With transition-state theory on r2SCAN+rVV10, we obtain for the Co monomer on Cu(111) with a quarter of the first-layer atoms replaced by Si (remark: not checked against measurements; the added element's arrangement is assumed) a surface-diffusion hop rate per path, lowest-barrier direction, 25 °C of 3.8e+07 s⁻¹, a surface-diffusion hop rate per path, lowest-barrier direction, 100 °C of 3.6e+08 s⁻¹, a surface-diffusion hop rate per path, lowest-barrier direction, 250 °C of 4.8e+09 s⁻¹ and a surface-diffusion hop rate per path, lowest-barrier direction, 400 °C of 2e+10 s⁻¹.